Calculated properties

Task: estimate the DD-r²SCANH with spin-orbit coupling result for tetragonal CuInGeSe4 (I-4, No. 82).
Answer: excess of the smallest direct bandgap over the fundamental bandgap at the DD-r2SCANH level 0.00 eV

Task: estimate the DD-r²SCANH with spin-orbit coupling result for orthorhombic zinc monoarsenide (Pbca, No. 61).
Answer: excess of the smallest direct bandgap over the fundamental bandgap at the DD-r2SCANH level 0.44 eV

Q: What does DD-r²SCANH with spin-orbit coupling give for AgGa5S8 (P-42m)?
A: The excess of the smallest direct bandgap over the fundamental bandgap at the DD-r2SCANH level is 0.27 eV.

Q: What does DD-r²SCANH with spin-orbit coupling give for monoclinic TlIn3S5 (C2/m, No. 12)?
A: The excess of the smallest direct bandgap over the fundamental bandgap at the DD-r2SCANH level is 0.07 eV.